* Sr₂GeMnO₆ (P3̄m1, trigonal), at 1.5 GPa: PBE (remark: not the ground state) computed band-gap energy 1.41 eV